formula & symmetry & theory & remark & energy of a Pnnm polymorph relative to this structure [eV/atom] & energy of a P21/c polymorph relative to this structure [eV/atom] \\
\hline
β-PdCl2 & R-3 & rev-vdW-DF2 & has imaginary modes & 0.035 & 0.001 \\